DFT results

1. ordered In1.5Al0.5O3 [R3], -1.6% isotropic strain within the (0001) plane: DFT-LDA mean biaxial stress (tension positive) -6.508 GPa
2. NiRuHf2 [P4/mmm], -1% isotropic strain within the (001) plane: DFT (PBEsol) mean biaxial stress (tension positive) -2.937 GPa
3. MgZnF4 [Cmmm], -0.75% biaxial strain in the (001) plane: DFT-LDA (remark: doubtful) mean biaxial stress (tension positive) -1.535 GPa
4. Cr4ZnCuO8 [I-4m2], +1.2% isotropic strain within the (100) plane: DFT (PBEsol) (remark: doubtful) mean biaxial stress (tension positive) 3.280 GPa
5. HgK2O2 [I4/mmm], -2% isotropic strain within the (110) plane: DFT (PBEsol) mean biaxial stress (tension positive) -2.081 GPa
6. NbHf3O8 [Pm-3m], +3% isotropic strain within the (001) plane: r2SCAN meta-GGA mean biaxial stress (tension positive) 17.78 GPa
7. WMoO6 [Pmm2], +2% biaxial strain in the (010) plane: DFT (PBEsol) mean biaxial stress (tension positive) 6.573 GPa
8. GeSi2N4 [Cc], +2% isotropic strain within the (001) plane: DFT (PBEsol) mean biaxial stress (tension positive) 9.315 GPa